First-principles data

PET-MAD-S 1.6+D3(BJ) (machine-learned potential) gives KLiTe [#187] (remark: without LO-TO splitting) a top optical phonon of 353 cm-1.